DFT results

Compound  Symmetry  System  Method  Remark  Result
Ca₂SiO₄  C2/c, no. 15  (001) facet, d_slab = 14.9 Å  r²SCAN  -  E_vac − E_VBM 6.80 eV
BeHg₃S₄ (beryllium mercury sulfide)  P1, no. 1  In_Hg (site 3 of 3), 1 out of 12  rVV10  doubtful: it includes the strain energy of another functional's geometry  substitution energy -0.88 eV
Ag₂CuGa₂ intermetallic  I4mm, no. 107  -  PBEsol  doubtful: it relaxed to a cell whose proportions differ from the given one's by over 8%  volume 15.4 Å³ per atom
ZnTiNb₂O₈ (zinc titanium niobium oxide)  P2, no. 3  -  PBEsol  -  calculated largest spacing between adjacent energy levels near the Fermi level 2.575 eV; calculated energy separation between the highest filled and lowest empty states 2.575 eV
SrLaAsSe  R3m  P substituting for Se, 1 in 7  HSE06  -  calculated largest spacing between adjacent energy levels near the Fermi level 1.202 eV; calculated energy separation between the highest filled and lowest empty states 0.000 eV
RhCuZn6  Pmm2  neutral Cu vacancy, 32-atom cell  HSE12s  -  electronic DOS in a window of about ±0.4 eV centered on the Fermi energy 0.256 states/eV per atom
ZrTiGe  I4/mmm  -  PET-OMat-S (machine-learned potential)  -  lowest Γ-point phonon frequency excluding acoustic modes (imaginary reported as negative) 116.7 cm-1
Co4Al13  Pnnm  Ga substituting for Al (site 8 of 15), 1 in 78  HSE06  -  electronic DOS in a window of about ±0.4 eV centered on the Fermi energy 0.230 states/eV per atom